Simulation summary

Crystal	Space group	Method	Remark	Mixing energy relative to Co4Fe3Ni and Co4Ru3Ni in the P-4m2 structure [meV per atom]
Ni2Ru5FeCo8	I-42m	HSE12s	doubtful: it includes the strain energy of another functional's geometry	-86.10
Ni2Ru3Fe3Co8	Fmm2	HSE	doubtful: it includes the strain energy of another functional's geometry	46.79